Computed values

[r²SCAN+rVV10] orthorhombic Ge₂ON₂ (101) [Imm2]: surface energy = 2.0 J/m²
[r²SCAN+rVV10] monoclinic magnesium mercury telluride Mg₂HgTe₃ [Cc]: magnetic moment = 0.0 μB per atom